First-principles data

[r²SCAN+rVV10] Li4Ta3NbO12 (R3): shear modulus G = 89 GPa, Young's modulus E = 218 GPa
[r²SCAN+rVV10] Sn₂Ra₃S₇ (P2₁/c): shear modulus G = 15 GPa, Young's modulus E = 39 GPa
[r2SCAN] D024 Pd₃Hf: shear modulus G = 90 GPa, Young's modulus E = 235 GPa
[r²SCAN+D4] La2N (R-3m): shear modulus G = 17 GPa, Young's modulus E = 45 GPa